{"formula": "rutile-structured TiO₂ with Ti-site Hf substitution (1 in 8 f.u.)", "case": "(001) film at +2% biaxial strain, space group C2, the ideal rutile cell's axes a ≤ b, single domain at 0 K and fixed strain", "xc": "DFT-LDA", "remark": "the same calculation in r2SCAN+rVV10 missed its lab check; functionals disagree on how polar it is; the cell is polar, so this may be a frozen ferroelectric's response; undoped rutile TiO2 comes out much too soft", "⟨εs⟩": 280, "out-of-plane ε(0)": 210, "εs along a": 316, "static relative permittivity along the b axis": 316, "static dielectric tensor component εcc": 210}